At the MACE-MPA-0 (machine-learned potential) level, Hf3CN2 (I4/mmm) shows a formation energy of -1.62 eV per atom. According to vdW-DF-cx, rhombohedral Mg2SiGeO6 (R3) (remark: doubtful: it includes the strain energy of another functional's geometry) has a formation energy of -2.61 eV per atom. At the DFT-LDA level, monoclinic B3N2P (Cm) (remark: doubtful: it includes the strain energy of another functional's geometry) shows a formation energy of -0.79 eV per atom. At the MACE-MPA-0 (machine-learned potential) level, Pb3HgS2Te2 (P4/mmm) shows a formation energy of -0.33 eV per atom. At the GGA-PBE level, KLiNb2Se4 (P-3m1) (remark: doubtful: it includes the strain energy of another functional's geometry) shows a formation energy of -1.03 eV per atom. According to r²SCAN, TaVCrC (P-3m1) (remark: doubtful: it includes the strain energy of another functional's geometry) has a formation energy of -0.05 eV per atom. According to GGA-PBEsol, trigonal InCu2 (P-3m1) has a formation energy of 0.28 eV per atom. Measurements on InCu2 (η, P63/mmc) find a formation enthalpy of -24 kJ/mol, or -0.0829 eV/atom. According to GGA-PBEsol, RuNiSi2 (Pmn21) (remark: doubtful: it includes the strain energy of another functional's geometry) has a formation energy of -0.65 eV per atom. According to SevenNet-0 (machine-learned potential), orthorhombic ScB7N8 (Cmm2) (remark: doubtful: it includes the strain energy of another functional's geometry) has a formation energy of -1.01 eV per atom. At the r2SCAN+rVV10 level, hexagonal ScTi6Mo (P-6m2) (remark: doubtful: it includes the strain energy of another functional's geometry) shows a formation energy of 0.11 eV per atom. At the r2SCAN+D3(BJ) level, trigonal Mg2AsCl (P3m1) shows a formation energy of -1.23 eV per atom. At the MACE-MPA-0 (machine-learned potential) level, trigonal MnMoPAs (P3m1) (remark: not the ground state) shows a formation energy of -0.40 eV per atom. According to GGA-PBE, rhombohedral Ag3SI (R3) has a formation energy of -0.13 eV per atom. At the LAK level, orthorhombic MnFeNi2 (Pmmm) (remark: doubtful: it includes the strain energy of another functional's geometry) shows a formation energy of 0.09 eV per atom. According to GGA-PBEsol, rhombohedral LuScTe2 (R-3m) has a formation energy of -1.13 eV per atom. At the PET-OMAD-S (machine-learned potential) level, monoclinic HfNbN2 (C2/m) (C2/m configuration) shows a formation energy of -1.59 eV per atom.